Calculated properties

Task: estimate the r2SCAN meta-GGA result for MgHgZn6SeSTe6 (space group Cm).
Answer: volume 27.9 Å³/atom